DFT results

Within r2SCAN meta-GGA, Ge2TeSe (R3m) is found to have a ΔH_f of -0.09 eV/atom.

Within r2SCAN+rVV10, KGe3P3 (Pbam) is found to have a magnetic moment of 0.00 μ_B/atom.

Within r2SCAN meta-GGA, SrCu7O12(100) surface (Im-3) is found to have a surface energy γ of 1.11 J m-2.

Within r2SCAN meta-GGA, ZrGeSi(151) surface (Cmcm) is found to have a surface energy γ of 1.44 J m-2.